DFT results

Task: estimate the r2SCAN meta-GGA result for Ti3N2S2 [R-3m].
Answer: E_form -1.6 eV/atom

Task: estimate the HSEsol result for CoNiAgO4 [P21].
Answer: volume 11 Å³ per atom

Q: What does PBEsol, with the gap widened to HSE06's give for stannite ZnCu2SiSe4 (carriers: electrons)?
A: The high-frequency dielectric constant with the band gap corrected to the HSE06 value is 8.0 and the total (electronic + ionic) dielectric constant with the gap shifted to that of HSE06 is 10.3.

Task: estimate the Boltzmann equation in r2SCAN result for chernovite-(Y) (YAsO4) (temperature: 300).
Answer: average lattice thermal conductivity at room temperature from the Boltzmann transport equation with r2SCAN 13.45 W/m·K, κ_lat along the lowest-conductivity axis (T = 300 K, BTE, r²SCAN) 11.15 W/m·K, ratio of largest to smallest principal lattice thermal conductivity at room temperature from the phonon Boltzmann equation at the r²SCAN level 1.62, r2SCAN Boltzmann-equation mean phonon linewidth relative to frequency at room temperature 1.20 % and fractional contribution of intermode tunnelling to κ_ph at room temperature from the phonon Boltzmann equation in r2SCAN 3.23 %

Task: estimate the DFT (PBEsol) result for ScSiS [P3m1].
Answer: E_form -1.3 eV/atom

Q: What does r2SCAN+rVV10 give for B3AsSe2 [P-3m1]?
A: The shear modulus is 46 GPa and the Young's modulus E is 109 GPa.

Q: What does HSE06 hybrid DFT give for InZnLiAsP [P3m1]?
A: The HSE06 density-of-states hole mass m_dh is 0.45 m_0, the conduction-band DOS effective mass from HSE06 is 0.12 m_0, the hole Fermi surface complexity factor (HSE06) is 1.0, the HSE06 hole effective mass along the lightest direction is 0.34 m_0, the HSE06-calculated hole mass m_h along the highest-mass direction is 1.59 m_0 and the min[E_VB1(k) − E_VB2(k)] for the top two valence bands near the VBM (HSE06) is 0.13 eV.

Q: What does r2SCAN+rVV10 give for AlNi2Te [P4/nmm]?
A: The shear modulus is 26 GPa and the Young's modulus E is 67 GPa.